First-principles data

Al1 Nb1 Ru2 (Fm-3m), (110) surface plane, thickness t = 4.4 Å by DFT-PBEsol (remark: doubtful: it includes the strain energy of another functional's geometry) => γ_surf 2.67 J/m2
face-centered cubic Cu, (110) surface plane, thickness t = 3.9 Å by DFT-PBE => γ_surf 1.52 J/m2; vs measured: Cu (Fm-3m): mean surface energy 1.65 J/m² (solid-vapor)
Sc2 Y1 (R-3m), (11-20) surface plane, thickness t = 8.4 Å by PET-OMAD-S (machine-learned potential) => γ_surf 1.15 J/m2
O4 Si1 Sn1 (P-421m), (100) surface plane, thickness t = 9.1 Å by RPBE (remark: doubtful: it includes the strain energy of another functional's geometry) => γ_surf 0.60 J/m2
FeSi-type RhGe, (001) surface plane, thickness t = 12.1 Å by DFT (r2SCAN) => γ_surf 1.31 J/m2
As1 Nb1 P1 Ta1 (Imm2), (100) surface plane, thickness t = 6.7 Å by DFT (r2SCAN) => γ_surf 2.49 J/m2
Cd1 Hg2 Te3 (Imm2), (010) surface plane, thickness t = 6.9 Å by PET-OMat-S (machine-learned potential) => γ_surf 0.12 J/m2
Al2 Nb1 Ni1 (I-4m2), (100) surface plane, thickness t = 3.8 Å by PET-OMat-S (machine-learned potential) => γ_surf 1.63 J/m2